When HfNb₅Mn₄Ru₂ [I4mm, No. 107] (closely spaced impurity pair) is calculated with r2SCAN meta-GGA, the minimum distance between the two hafnium atoms is 3.067 Å.